Computed values

- (101) face of α-cristobalite (SiO$_2$) bearing 4.9 single silanols (≡Si–OH) per square nanometre, reaction Zr-O-H* + TiCl4 → Zr-O-TiCl3* + HCl (next cycle's ligand exchange; following O-H* + ZrCl4 → O-ZrCl3* + HCl and then O-ZrCl3* + H2O → O-ZrCl2(OH)* + HCl and then O-ZrCl2(OH)* + H2O → O-ZrCl(OH)2* + HCl and then O-ZrCl(OH)2* + H2O → O-Zr(OH)3* + HCl; the grafted Zr is bonded to one O and one OH of the surface), computational cell spanning 1.63 nm^2: r2SCAN+rVV10 (remark: other bonds change too) TS bond length of the new H-Cl bond 1.39 angstrom, TS bond length of the new Ti-O bond 1.89 angstrom, saddle-point distance R(O···H) of the bond broken in the reaction 1.50 angstrom, saddle-point distance R(Ti···Cl) of the bond broken in the reaction 2.64 angstrom, lower bound for the imaginary frequency ν‡ at the saddle point 370 cm⁻¹